compound; space group; system; theory; remark; result
HfWS₄; C2/m; same cell size and shape as HfTiS₄; r2SCAN+D3(BJ); -; N(E) within ~0.2 eV of E_F 0.600 states/eV per atom
LaHgGa; P6₃/mmc; same cell size and shape as LaZnGa; HSE; -; N(E) within ~0.2 eV of E_F 0.489 states/eV per atom
Ir₃PdNi₄; Pmm2; -; optPBE-vdW; -; N(E) within ~0.2 eV of E_F 1.484 states/eV per atom
Ru2NiAl4; R-3m; -; optB86b-vdW; -; N(E) within ~0.2 eV of E_F 0.461 states/eV per atom
Mo₂TiS₆; P-31m; same cell size and shape as Hf₂TiS₆; rev-vdW-DF2; -; "N(E) within ~0.2 eV of E_F 0.845 states/eV per atom; DOS spin polarization near E_F -3.10 %; maximum local spin moment 0.098 μ_B"
SrCuO2; Cmcm; -; SG4; -; N(E) within ~0.2 eV of E_F 0.173 states/eV per atom
Y3Ni2Cu3; P-62m; -; r²SCAN; -; N(E) within ~0.2 eV of E_F 0.585 states/eV per atom
Nd₂Cu₂Cd; Immm; -; GGA-PBEsol; -; "N(E) within ~0.2 eV of E_F 2.509 states/eV per atom; DOS spin polarization near E_F 74.08 %; maximum local spin moment 3.177 μ_B"
SrCa3Ag4; P3m1; on the lattice of SrCa3Cu4; r2SCAN+rVV10; -; N(E) within ~0.2 eV of E_F 0.581 states/eV per atom
Ag₃Ga; Pm-3m; -; MS2; -; "N(E) within ~0.2 eV of E_F 0.325 states/eV per atom; Fermi velocity averaged over the Fermi surface 10.99 10⁵ m/s"
Pd₃InSn₂; P-6m2; external pressure of 1 GPa; DFT-LDA; -; N(E) within ~0.2 eV of E_F 0.488 states/eV per atom
NbW₆Al; P4/mmm; -; OFR2; -; N(E) within ~0.2 eV of E_F 0.750 states/eV per atom
TaCo₂; Fd-3m; external pressure of 6 GPa; HISS; -; "N(E) within ~0.2 eV of E_F 0.612 states/eV per atom; DOS spin polarization near E_F 10.79 %; maximum local spin moment 1.629 μ_B"
BaSr₂Li₄; Immm; -; HSE; doubtful: it relaxed to a cell whose proportions differ from the given one's by over 8%; N(E) within ~0.2 eV of E_F 0.682 states/eV per atom
Cs₂KTiF₆; Fm-3m; -; r2SCAN-L; -; "N(E) within ~0.2 eV of E_F 0.827 states/eV per atom; DOS spin polarization near E_F 100 %; maximum local spin moment 0.898 μ_B"
cubic Laves phase NbCo₂; -; -; WC; -; N(E) within ~0.2 eV of E_F 1.603 states/eV per atom